Calculated properties

Task: estimate the PBEsol + transition-state theory with r²SCAN vibrations result for Al₆Re in #63 (stoichiometric composition) (remark: the same calculation in r2SCAN missed its lab check on diffusion in compounds; a lower path may exist).
Answer: local Arrhenius slope −k_B ∂ln D/∂(1/T) at 300 °C for net-transport, non-tracer D of whole formula units along c 4.27 eV, base-10 logarithm of the formula-unit diffusion coefficient for net, non-tracer transport parallel to c, in cm²/s, at 100 °C -54.8, base-10 logarithm of the formula-unit diffusion coefficient for net, non-tracer transport parallel to c, in cm²/s, at 300 °C -34.6 and base-10 logarithm of the formula-unit diffusion coefficient for net, non-tracer transport parallel to c, in cm²/s, at 400 °C -29.1